Computed values

DFT-HSE06 run on 4H-silicon carbide (space group P6_3mc), Mg–Ga complex (Mg(Si)–Ga(Si)), 4H polytype, charge -1, spin 1, on the hexagonal site of Si and the quasi-cubic site of Si, about C1 symmetry, nucleus: Si with 4 C at 1.85 to 1.89 Å, 5.02 Å from the atom with the most spin (remark: the ground state is unsure; the isotropic part lacks core polarization) finished: ²⁹Si isotropic hf coupling (Axx + Ayy + Azz)/3 = 14.4 MHz, anisotropic HF interaction constant b for ²⁹Si (defined by A∥ = a + 2b) = 0.25 MHz